At the r²SCAN level, V<sub>5</sub>MoRh<sub>2</sub> [Amm2] shows a V/N of 13.6 Å³ per atom.

At the r²SCAN level, Ca<sub>2</sub>Ag<sub>6</sub>Sn [C2/m] shows an imaginary part of the interband dielectric function at 0.5 eV of 66, an imaginary part of the interband dielectric function at 0.75 eV of 42, an imaginary part of the interband dielectric function at 1 eV of 50, an imaginary part of the interband dielectric function at 1.25 eV of 38, an imaginary part of the interband dielectric function at 1.5 eV of 29 and an imaginary part of the interband dielectric function at 2 eV of 15.

According to r²SCAN, the 119Sn Mössbauer spectrum of La<sub>6</sub>Ni<sub>3</sub>Sn<sub>14</sub> [Pmm2] has an average Mössbauer isomer shift (IS) referenced to CaSnO<sub>3</sub> or SnO<sub>2</sub> of 2.14 mm/s.

At the r²SCAN level, Sc3NiRh [P21/m] shows a real part of the dielectric function at 633 nm of -0.87 and an imaginary part of the dielectric function at 633 nm of 19.

At the HSE06 level, Sr<sub>2</sub>YbMoO<sub>6</sub> [P2<sub>1</sub>/c] shows a maximum absolute site-projected moment within Yb spheres of 0.97 μB and a maximum absolute site-projected moment within Mo spheres of 0.51 μB.

According to HSE06, InAsO<sub>3</sub> [Pnma] has a theoretical lowest direct bandgap of 3.47 eV and a theoretical electronic band gap E<sub>g</sub> with SOC included of 3.32 eV.

According to r²SCAN, CaPd6As4 [P-6m2] has a real part of the dielectric function at 633 nm of -5.2 and an imaginary part of the dielectric function at 633 nm of 14.

At the r²SCAN+rVV10 level, C<sub>8</sub>H<sub>8</sub>BrN<sub>3</sub>O<sub>2</sub>S [P-1] shows a V<sub>zz</sub>(S) of 22.1 ×10²¹ V/m², a (V<sub>xx</sub> − V<sub>yy</sub>)/V<sub>zz</sub> at the S site of 0.37, an absolute value of eQV_zz/h at the sulfur nucleus of 37.1 MHz, a highest-frequency S NQR line of 18.9 MHz, a V<sub>zz</sub>(Br) of 75.2 ×10²¹ V/m² and a (V<sub>xx</sub> − V<sub>yy</sub>)/V<sub>zz</sub> at the Br site of 0.07.

At the r²SCAN level, FeNiRh [I4mm] shows a ħω_p of 5.25 eV, a root-mean-square Fermi velocity of 3.43 ×10⁵ m/s, an electrical resistivity times electron MFP of 11.2 ×10⁻¹⁶ Ω m², a lowest Drude plasma frequency of 5.13 eV, a largest principal plasma frequency of 5.48 eV and a product of resistivity and electron mean free path along the most favourable axis of 10.8 ×10⁻¹⁶ Ω m².

At the r²SCAN+U level, Tl<sub>2</sub>PuTa<sub>3</sub>O<sub>12</sub> [R-3m] shows a V<sub>zz</sub>(Tl) of 2.87 ×10²¹ V/m², a (V<sub>xx</sub> − V<sub>yy</sub>)/V<sub>zz</sub> at the Tl site of 0.00, a V<sub>zz</sub>(Ta) of 29.1 ×10²¹ V/m², a (V<sub>xx</sub> − V<sub>yy</sub>)/V<sub>zz</sub> at the Ta site of 0.10, an absolute value of eQV_zz/h at the tantalum nucleus of 2234 MHz and a highest-frequency Ta NQR line of 478 MHz.

At the r²SCAN level, La2Ni4AuP3 [P-4m2] shows a DOS at the Fermi level of 0.52 per eV per atom.

At the r²SCAN+U level, Ba2FeGe2O7 [P-421m] shows an average QTAIM charge of Ba of 1.65 e, an average QTAIM charge of Fe of 1.43 e, an average QTAIM charge of Ge of 2.40 e and an average QTAIM charge of O of -1.36 e.